Computed values

Formula, System, Theory, Remark, ω_harm (intensity-weighted mean) [cm⁻¹]
Mo(110) with no preadsorbed species, "band of the bend of CH bonded to two C and Mo (mixed with the bend of CH bonded to two C and two Mo; the 3rd highest in wavenumber of 6 such; 2 modes per cell) at the reacting site after the step aniline → NHPh* + H* (aniline dissociates at a bond to H), A_cell = 1.1 nm²", rev-vdW-DF2, such values missed their lab check in r2SCAN+rVV10; the product may have lower forms, 1060